Computed values

YCuAlGa [Cmc21]
functional: PBEsol
mean density of states in a window of roughly ±0.2 eV centred on E_F: 0.413 states/eV per atom
shear modulus (VRH average): 55.74 GPa
aggregate Young's modulus Y (VRH): 139.6 GPa
Hill-averaged Poisson ratio: 0.252
longitudinal sound velocity v_l (polycrystalline): 5.313 km s⁻¹
polycrystalline transverse sound velocity: 3.059 km s⁻¹

Ni7Rh [Fm-3m, #225]
functional: r2SCAN
mean density of states in a window of roughly ±0.2 eV centred on E_F: 1.196 states/eV per atom
spin polarization ratio near the Fermi energy: -73.95 %
maximum local spin moment: 0.932 μ_B